Computed values

Q: What does r2SCAN+U give for Li2Mn2(PO4)3 (P-1)?
A: The bulk modulus K is 85 GPa.

Q: What does r2SCAN+rVV10 give for ScInSe2 (R-3m)?
A: The bulk modulus K is 48 GPa.

Task: estimate the r2SCAN+rVV10 result for AgCuCdSiS4 (I-4).
Answer: bulk modulus K 77 GPa

Task: estimate the r²SCAN result for CuHgInTe3 (I-42d).
Answer: bulk modulus K 46 GPa

Task: estimate the r²SCAN result for PbTi9O20 (C2/m).
Answer: bulk modulus K 174 GPa

Task: estimate the r²SCAN result for ZnV3O8 (Iba2).
Answer: bulk modulus K 122 GPa

Q: What does r²SCAN give for ordered Ga0.25Al0.75As (P-43m)?
A: The bulk modulus K is 75 GPa.

Q: What does r²SCAN give for Sc4SbTe3 (P6_3/mmc)?
A: The bulk modulus K is 68 GPa.

Q: What does r2SCAN+rVV10 give for Pd5Cu3 (Cmmm)?
A: The bulk modulus K is 186 GPa.

Task: estimate the r²SCAN result for Ba24Cr7MoO48 (Cm).
Answer: bulk modulus K 37 GPa

Q: What does r²SCAN give for La4Pd5Cu2 (P2/m)?
A: The bulk modulus K is 83 GPa.

Q: What does r²SCAN give for Sc11Cu4Al9 (Cmmm)?
A: The bulk modulus K is 88 GPa.

Q: What does r2SCAN+rVV10 give for Rb2ErCl5 (Pnma)?
A: The bulk modulus K is 19 GPa.

Task: estimate the r²SCAN result for LiY3Ga2 (P4/mmm).
Answer: bulk modulus K 49 GPa

Q: What does r2SCAN+rVV10 give for Rb3(SH)S (P2_1/c)?
A: The bulk modulus K is 14 GPa.

Q: What does r²SCAN give for Mg3UN4 (P2/c)?
A: The bulk modulus K is 152 GPa.

Q: What does r2SCAN+rVV10 give for Na2ZnGe3 (Cm)?
A: The bulk modulus K is 49 GPa.

Task: estimate the r²SCAN result for Bi3Ga5O12 (Ia-3d).
Answer: bulk modulus K 163 GPa

Q: What does r²SCAN give for RhPt3 (I4/mmm)?
A: The bulk modulus K is 253 GPa.

Q: What does r2SCAN+rVV10 give for Zr4GeC2 (Cmcm)?
A: The bulk modulus K is 170 GPa.

Q: What does r²SCAN give for chalcopyrite cadmium germanium phosphide?
A: The bulk modulus K is 74 GPa.

Task: estimate the r²SCAN result for Sr3PbCl8 (I4/mmm).
Answer: bulk modulus K 39 GPa

Q: What does r²SCAN give for Ti6VIr5 (Cmmm)?
A: The bulk modulus K is 230 GPa.

Task: estimate the r2SCAN+rVV10 result for orthorhombic sodium tetrafluoroborate.
Answer: bulk modulus K 33 GPa